Q: What does PBEsol ΔSCF on r2SCAN+rVV10 geometries give for a C atom (bonded to H and 2 C, and to Si of the surface) of intact adsorbed HfCp(NMe2)3 on clean β-Si$_3$N$_4$(0001) surface (surface coverage 0.67 nm⁻²) (remark: not checked against measurements; the surface is metastable, as it has a lower form; partly dissociated, with a bond stretched by over 18%; at best metastable, as a reacted form is lower)?
A: The core-level C 1s binding-energy shift (relative to C bonded to H, 2 C and Hf in gaseous HfCp(NMe2)3) is 0.06 eV.

Task: estimate the r2SCAN ΔSCF on HSE06 geometries result for a C atom (bonded to 4 Si at 1.94 to 1.96 Å; 1.2 Å from the defect's centre; 0.6 Å into the 4H-SiC from the interface at the C face (000-1) of 4H-SiC) at an O vacancy (charge 0; 0.6 Å into the amorphous SiO2 from the interface at the C face (000-1) of 4H-SiC) in a stack of nitrided SiO$_2$ on the (0001) and (000-1) faces of 4H-SiC (remark: atoms' shifts narrowly missed their lab check; one small model of the interface; a lower structure may be missing).
Answer: core-level C 1s binding-energy shift (relative to the mean line inside the 4H-SiC without the defect) 1.00 eV

Task: estimate the HSE06 ΔSCF on r2SCAN+rVV10 geometries result for a C atom (in C3H9Si; bonded to 3 H and Si; one of 3 alike) of reacted SiMe3Cl (split into C3H9Si (on Si) and Cl (on Si)) on bare Si(111), with adatoms and rest atoms (2×2) (coverage 0.65 per nm²) (remark: not checked against measurements; the real surface's full reconstruction is left out; other products may be lower).
Answer: core-level C 1s binding-energy shift (relative to C bonded to 3 H and Si in gaseous SiMe3Cl) -1.54 eV

Task: estimate the r2SCAN ΔSCF on r2SCAN+rVV10 geometries result for a C atom (in C5H5MgO3; bonded to H and 2 C; C-C 1.34 to 1.47 Å) of the adsorbed product of the step O-Mg(C5H5)* + O3 → O-Mg(C5H5O3)* (earlier: MgCp2 binds at O-H and loses Cp as CpH) on α-cristobalite SiO$_2$(101) surface with 4.9 single silanol groups per nm² (surface coverage 0.61 nm⁻²) (remark: not checked against measurements; the product may have lower forms).
Answer: core-level C 1s binding-energy shift (relative to C bonded to H, 2 C and Mg in gaseous MgCp2) -0.54 eV, initial-state part of the C 1s shift (relative to C bonded to H, 2 C and Mg in gaseous MgCp2) -0.07 eV and final-state (screening) part of the C 1s shift (relative to C bonded to H, 2 C and Mg in gaseous MgCp2) -0.47 eV

Task: estimate the HSE06 ΔSCF on r2SCAN+rVV10 geometries result for a C atom (bonded to 3 H and O) of intact adsorbed MeOH on clean (111)-oriented Cu$_2$O surface (surface coverage 0.81 nm⁻²) (remark: not checked against measurements; another termination may be more stable; the surface is metastable, as it has a lower form; includes a rearrangement of the slab; less sure, as electrons probably drifted into a level that the hole pulls down).
Answer: core-level C 1s binding-energy shift (relative to C bonded to 3 H and O in gaseous MeOH) -0.40 eV

Q: What does HSE06 ΔSCF on r2SCAN+rVV10 geometries give for a C atom (in C2H6Al; bonded to 3 H and Al; one of 2 alike) of the adsorbed product of the step O-H* + AlMe3 → O-AlMe2* + CH4 on OH/H-terminated Ge(100)-(2×1) (one of each per dimer, all OH on the same side of the dimer row) (surface coverage 0.78 nm⁻²) (remark: not checked against measurements; the product may have lower forms)?
A: The core-level C 1s binding-energy shift (relative to C bonded to 3 H and Al in gaseous AlMe3) is -1.72 eV.

Task: estimate the HSE06 ΔSCF on r2SCAN+rVV10 geometries result for a C atom (bonded to 3 H and C; C-C 1.54 Å) of intact adsorbed ZnEt2 on fluorinated monoclinic HfO$_2$(001) with 7.6 × 10¹⁴ bridging F atoms/cm² (surface coverage 0.95 nm⁻²) (remark: not checked against measurements; one of several forms of this termination; the surface is metastable, as it has a lower form).
Answer: core-level C 1s binding-energy shift (relative to C bonded to 3 H and C in gaseous ZnEt2) -0.43 eV

Task: estimate the HSE06 ΔSCF on r2SCAN+rVV10 geometries result for a C atom (bonded to H, 2 C and Co; one of 5 alike) of intact adsorbed CoCp(CO)2 on clean (100)-oriented MgO surface (surface coverage 0.71 nm⁻²) (remark: not checked against measurements; less sure, as electrons probably drifted into a level that the hole pulls down).
Answer: core-level C 1s binding-energy shift (relative to C bonded to H, 2 C and Co in gaseous CoCp(CO)2) -0.36 eV

Task: estimate the HSE06 ΔSCF on r2SCAN+rVV10 geometries result for a C atom (in a molecule with no bond to the surface; bonded to O and 2 C; one of 6 alike) of intact adsorbed Ir(acac)3 on (0001)-oriented α-Al$_2$O$_3$ with its surface hydroxylated to 15.3 bridging OH per nm² (surface coverage 0.73 nm⁻²) (remark: not checked against measurements).
Answer: core-level C 1s binding-energy shift (relative to C bonded to O and 2 C in gaseous Ir(acac)3) -0.46 eV

Task: estimate the HSE06 ΔSCF on r2SCAN+rVV10 geometries result for a C atom (bonded to H and 2 C; C-C 1.38 to 1.43 Å) of intact adsorbed Ru(EtCp)2 on adsorbate-free (100) surface of Si$_{0.5}$Ge$_{0.5}$ with p(2×2)-ordered tilted dimers (surface coverage 0.82 nm⁻²) (remark: not checked against measurements; one random arrangement of the alloy; partly dissociated, with a bond stretched by over 18%; less sure, as electrons probably drifted into a level that the hole pulls down).
Answer: core-level C 1s binding-energy shift (relative to C bonded to H, 2 C and Ru in gaseous Ru(EtCp)2, 1.43, 1.43 and 2.18 Å from its heavy neighbours) -0.78 eV

Task: estimate the RPBE ΔSCF on r2SCAN+rVV10 geometries result for a C atom (bonded to 2 H, N and C; one of 2 alike) of intact adsorbed SiH3(NEt2) on clean Cu(111) (surface coverage 1.14 nm⁻²) (remark: not checked against measurements).
Answer: core-level C 1s binding-energy shift (relative to C bonded to 2 H, N and C in gaseous SiH3(NEt2), after adding the adsorbate-free surface's work function) -1.03 eV

Q: What does PBEsol ΔSCF on r2SCAN+rVV10 geometries give for a C atom (bonded to H and 2 C; one of 4 alike) of intact adsorbed benzotriazole on hydroxylated m-ZrO$_2$(-111) at a bridging OH coverage of 4.5 nm⁻² (surface coverage 0.75 nm⁻²) (remark: not checked against measurements; at best metastable, as a reacted form is lower; a bond of the surface opens)?
A: The core-level C 1s binding-energy shift (relative to C bonded to H and 2 C in gaseous benzotriazole, a mean over 4 such atoms) is -0.64 eV.